Calculated properties

InGaZnO4 in P2/m, No. 10, oxygen–zinc divacancy (VO–VZn), 0 charge state, Ga and Zn arranged in ordered rows, O site with distances O–Ga 1.88–2.15 Å (×2) and O–Zn 1.97 Å (×2) by r2SCAN meta-GGA -> net atomic charge from Bader analysis for one Zn atom 4.1 Å from the center of the defect 1.33 e, average net Bader charge of 2 oxygen atoms at a distance of 4.2 Å from the defect centre -1.30 e